Calculated properties

formula & space group & functional & result \\
\hline
Y3RhZn & Fmmm & DFT (r2SCAN) & imaginary part of the interband dielectric function at 3 eV 11; imaginary part of the interband dielectric function at 5 eV 6.9 \\
calcium copper germanide (Ca$_2$Cu$_3$Ge$_5$) & Ibam & DFT (r2SCAN) & L* (CIELAB colour) 78; a* 1; b* coordinate in CIELAB colour space -1; chroma C* 1 \\
niobium vanadium antimonide (Nb$_2$VSb) & Ama2 & DFT (r2SCAN) & n(Nb 4d) per atom summed over filled states 4.5; DOS-weighted average of E − E$_F$ over occupied Nb 4d states -1.99 eV; n(V 3d) per atom summed over filled states 4.0; DOS-weighted average of E − E$_F$ over occupied V 3d states -1.31 eV; n(Sb 5s) per atom summed over filled states 1.4; DOS-weighted average of E − E$_F$ over occupied Sb 5s states -10.69 eV \\
zirconium nickel tin antimonide (Zr$_2$Ni$_2$SnSb) & I$\bar{4}$2d & DFT (r2SCAN) & imaginary part of the interband dielectric function at 3 eV 23; imaginary part of the interband dielectric function at 5 eV 12 \\
HfNi4B4 & P42/nmc & DFT (r2SCAN) & mean atoms-in-molecules (AIM) basin volume for Hf 12.2 Å^3; mean atoms-in-molecules (AIM) basin volume for Ni 10.0 Å^3; mean atoms-in-molecules (AIM) basin volume for B 7.9 Å^3 \\
C$_7$H$_{12}$INO & P$\bar{1}$ & r2SCAN+rVV10 & calculated smallest same-k valence-to-conduction gap with SOC 3.56 eV \\
Y$_2$IrPtAl$_4$ intermetallic & Amm2 & DFT (r2SCAN) & D(E$_F$) 0.54 per eV per atom \\
C$_{26}$H$_{31}$N$_3$O$_6$ & P1 & r2SCAN+rVV10 shifted to the HSE06 gap & refractive index n (λ → ∞) 1.69; high-frequency dielectric constant 2.84; index of refraction at 589 nm 1.72; Δn (long-wavelength limit) 0.117; birefringence (λ = 589 nm) 0.136; Abbe no. 25 \\
sodium mercury manganese bromide (Na$_2$HgMnBr$_6$) & R3 & hybrid DFT (HSE06) & calculated smallest direct gap 2.36 eV; calculated band-gap energy (incl. SOC) 2.34 eV \\
Ba$_6$Ge$_2$HN & P2$_1$/c & r2SCAN+rVV10 & n(N 2p) per atom summed over filled states 4.7; barycentre of the filled part of the N 2p band referenced to the valence band edge E$_v$ -1.72 eV; n(H 1s) per atom summed over filled states 1.6; barycentre of the filled part of the H 1s band referenced to the valence band edge E$_v$ -3.99 eV \\
TlCrOsO6 & P312 & DFT (r2SCAN) & DOS(E$_F$) (with SOC) 0.31 per eV per atom \\
lithium tetrabromoaluminate & P$\bar{4}$2c & r2SCAN+rVV10 & principal EFG component V$_{zz}$ at the Li site -0.009 ×10²¹ V/m²; (V$_{xx}$ − V$_{yy}$)/V$_{zz}$ at the Li site 0.00; magnitude of the Li quadrupole coupling constant 0.0084 MHz; highest Li NQR frequency 0.0042 MHz; principal EFG component V$_{zz}$ at the Al site -0.12 ×10²¹ V/m²; (V$_{xx}$ − V$_{yy}$)/V$_{zz}$ at the Al site 0.54 \\